DFT results

When the surface reaction SiHF_ads → SiH_ads + F_ads on single-crystal W(110) is calculated with harmonic transition-state theory on rev-vdW-DF2 (remark: this method missed its lab check on barriers), the log10 of the forward rate constant in s⁻¹ (200 °C) is 3.7, the log10 of the forward rate constant in s⁻¹ (300 °C) is 5.2, the log10 of the forward rate constant in s⁻¹ (400 °C) is 6.3 and the log10 of the backward rate constant in s⁻¹ (300 °C, per site at unit coverages) is 7.1. We ran HSE06 on r2SCAN+rVV10 geometries on Ba-substituted polar orthorhombic ZrO2 with Ba on 3.12% of cation sites and 1.56% of the O sites vacant to compensate it (ε = +2% (biaxial), (001) film, Zr31BaO63 SQS supercell, uniform P reversal, oxygen moving across the cation planes via a Pbcm structure) (remark: not checked against measurements) and found that its switching barrier is 174.2 meV per formula unit. We ran PBE0-D3(BJ) on r2SCAN+rVV10 geometries on one Ne atom in Si3N4 glass (deepest energy well in a single cell, centered 2.69 Å from the closest atom of the undisturbed matrix, with a closest contact of 2.72 Å between Ne and N) (remark: not checked against measurements; a learned potential made the glass) and found that its solution energy (from the free gas, negative if bound) is 0.21 eV. We ran r2SCAN+rVV10 on the etch step (*Si)SiF3 + HF(g) → *SiH + SiF4(g) (HF breaking the last Si-Si back bond; once the site has reacted with 2 HF) on Si0.5Ge0.5(100)-(2×1), with one H on each dimer atom (at a site where one Si atom starts bonded to F at 1.58, F at 1.59, F at 1.59, Si at 2.33 Å, 1.22 nm² cell) (remark: not checked against measurements; one random arrangement of the alloy) and found that its adsorption energy before reaction (negative if bound) is -0.31 eV, its reaction energy (from the separated reactants to the separated products) is -1.52 eV, its reaction energy (from the separated reactants to the adsorbed products, before desorption) is -1.81 eV and its desorption energy of the gaseous product is 0.29 eV.